Simulation summary

clean iridium (111) surface, ordered monolayer of the phosphonic acid C11H25O3P (R-PO(OH)2 → RPO3H* + ½ H2, R = undecyl), 5.24 molecules per nm², 1 per cell | rev-vdW-DF2 (remark: this kind of calculation missed its lab check; such tilts were far too large) | tilt of the tails from the surface normal 28 degrees
bare monoclinic WO3(001), ordered monolayer of the carboxylic acid C7HF5O2 (R-COOH → RCOO* + H*, R = pentafluorophenyl, H* on a surface anion), 1.84 molecules per nm², 1 per cell | rev-vdW-DF2 (remark: this kind of calculation missed its lab check; such tilts were far too large; protons moved, so the layer isn't quite the equation's product) | tilt of the tails from the surface normal 54 degrees
hydroxylated monoclinic ZrO2(-111) with 4.5 bridging OH per nm², ordered monolayer of the aminosilane C12H29NSi (O-H* + R-SiMe2(NMe2) → O-SiMe2R* + HNMe2, R = octyl), 2.25 molecules per nm², 1 per cell | rev-vdW-DF2 (remark: this kind of calculation missed its lab check; such tilts were far too large; includes a rearrangement of the surface) | tilt of the tails from the surface normal 66 degrees
clean ruthenium (0001) surface, ordered monolayer of the sulfonic acid C6H6O3S (R-SO3H → RSO3* + ½ H2, R = phenyl), 3.17 molecules per nm², 1 per cell | rev-vdW-DF2 (remark: this kind of calculation missed its lab check; such tilts were far too large) | tilt of the tails from the surface normal 3 degrees
clean rhodium (111) surface, ordered monolayer of the alkyne C20H38 (R-C≡CH → RCC* + ½ H2, R = octadecyl), 4.02 molecules per nm², 1 per cell | rev-vdW-DF2 (remark: this kind of calculation missed its lab check; such tilts were far too large) | tilt of the tails from the surface normal 46 degrees
clean palladium (111) surface, ordered monolayer of the amine C12H27N (R-NH2 → RNH2*, R = dodecyl), 3.81 molecules per nm², 1 per cell | rev-vdW-DF2 (remark: this kind of calculation missed its lab check; r2SCAN+rVV10's magnetism here may be an artefact; such tilts were far too large) | tilt of the tails from the surface normal 48 degrees